PBE0-D3(BJ) run on gas-phase reaction Ti(vinyl)(OMe)3 → Ti(OMe)3 + vinyl (remark: not checked against measurements) finished: bond dissociation enthalpy at 298 K = 263.2 kJ/mol, reaction entropy at 298 K and 1 bar = 203 J/(mol K)
HISS run on substitutional fluorine impurity (F_O) in amorphous InGaZnO₄ prepared by melt quenching at 270 K/ps, where the host O had one 1.82 Å bond to Ga and two bonds to In of 2.13 and 2.18 Å (remark: a learned potential made the glass; not checked against measurements; one site in one model) finished: transition level below conduction band (+1/-1) = -0.26 eV
ωB97M-V//r2SCAN+rVV10 with a CCSD(T) cluster correction run on hydroxylated (101) surface of α-cristobalite SiO₂, 4.9 OH nm⁻², all single silanols, reaction O-SiH2(NHtBu)* + H2O → O-SiH2(OH)* + tBuNH2 (co-reactant's ligand exchange; following O-H* + SiH2(NHtBu)2 → O-SiH2(NHtBu)* + tBuNH2; the grafted Si is bonded to one O of the surface), surface supercell of 1.63 nm² (remark: not checked against measurements) finished: adsorption energy before reaction (negative if bound) = -0.69 eV, reaction energy (from the separated reactants to the separated products) = -0.32 eV, reaction energy (from the separated reactants to the adsorbed products, before desorption) = -1.11 eV, desorption energy of the gaseous product = 0.79 eV
HSE06 on r2SCAN+rVV10 geometries run on m-ZrO₂ (space group P21/c) with substitutional La at 6.25% and Ti at 3.12% of cation sites plus charge-compensating vacancies at 1.56% of O sites, 0 GPa, Zr₂₉La₂TiO₆₃ quasirandom supercell, single configuration (remark: not checked against measurements) finished: calculated band gap (counting any defect levels) = 4.41 eV
r2SCAN+rVV10 run on amorphous HfO₂ with 6.7 OH/nm², reaction [C4H9N]H* + Hf(NMe2)4 → [C4H9N]Hf(NMe2)3* + HNMe2 (Hf(NMe2)4 = tetrakis(dimethylamido)hafnium) at a full inhibitor layer of butylamine (bound by BuNH2 + OH* → C4H10N* + H2O; 4.2 per nm²), supercell area of 1.19 nm² (remark: one patch of a glass that a learned potential made) finished: Bader charge of the reacting H atom at the transition state = 0.46 e, Bader charge of the reacting Hf atom at the transition state = 2.43 e
PBEsol (partly with r2SCAN force constants) + T-matrix and Boltzmann transport run on zinc-blende SiC, N incorporated on the C sublattice (NC), charge state +1, free-carrier scattering neglected, defect concentration 1 × 10²⁰ cm⁻³ (remark: the same calculation in r2SCAN missed its lab check on dopants that give free carriers; the change in the bonds probably reaches beyond the atoms calculated) finished: lattice thermal conductivity at 300 K (with only the defect's mass change) = 481 W/(m K)
ωB97M-V//ωB97X-D3(BJ) run on the gas-phase dissociation Ga(MeCp)Me2⁺ → Ga(MeCp)Me⁺ + CH3 (remark: not checked against measurements) finished: dissociation energy at 0 K = 0.94 eV
harmonic transition-state theory on r2SCAN+rVV10//rev-vdW-DF2 run on reaction MoCpCl2* → MoCl2* + (Cp)* on Mo(110) (remark: the same calculation in rev-vdW-DF2 missed its lab check on barriers; only an estimate, as no saddle converged) finished: log10 of the forward rate constant in s⁻¹ (200 °C) = 3.0, log10 of the forward rate constant in s⁻¹ (300 °C) = 4.6, log10 of the forward rate constant in s⁻¹ (400 °C) = 5.7, log10 of the backward rate constant in s⁻¹ (300 °C, per site at unit coverages) = 1.1
CCSD(T)//ωB97X-D3(BJ) run on gas-phase ligand exchange between RhCl(CO)₂ and Si₂H₆ to form RhH(CO)₂ and SiH₃SiH₂Cl (remark: not checked against measurements; one step's saddle wasn't found in DFT; its basis overbinds saddles with such heavy atoms, so the barrier is probably too low) finished: transition-state enthalpy at 298 K (relative to the separated reactants, singlet path, step 2 of 2) = -56.4 kJ/mol
RPBE//rev-vdW-DF2 run on SiH3N(CH3)2 adsorbed on Si-terminated C54-TiSi2(111) (remark: the same calculation in rev-vdW-DF2 missed its lab check; some starts fell apart, so it may be short-lived) finished: adsorption energy (negative if bound) = -0.02 eV, formation energy (against CH4(g), NH3(g), SiH4(g) and H2(g)) = 2.11 eV
r2SCAN on r2SCAN+rVV10 geometries run on (2×2)-O/Ru(0001) (0.25 ML, hcp hollow), surface O atom (bonded to 3 Ru, and to Ti of the adsorbate; 0.4 Å above the adsorbate-free surface's top heavy atom; one of 2 alike) beside the adsorbed product of the step TiCl4 → TiCl3* + Cl*, areal coverage of 0.99 per square nanometer (remark: the product may have lower forms) finished: Bader charge of O (ground state) = -1.01 e, Bader charge of O (with the core hole, counting its charge) = -0.72 e, range of the initial-state O 1s shifts over the like atoms (highest less lowest) = 0.25 eV
r2SCAN run on diamond cubic Si (space group Fd3̄m), C interstitial neighboring a substitutional Sn impurity (Cᵢ–Sn_Si), charge 0, Cs symmetry, local vibrational mode: the 2nd highest of 3 finished: share of the mode's kinetic energy (on the defect's C) = 0.73, share of the mode's kinetic energy (on a Si 1.74 Å from the defect's C) = 0.18, share of the mode's kinetic energy (on a Si 1.78 Å from the defect's C) = 0.07, angle of the motion from a ⟨111⟩ direction (for the defect's C) = 27 degrees